Simulation summary

r2SCANh gives Zr₂AlC MAX phase a computed VBM–CBM gap of 0.00 eV.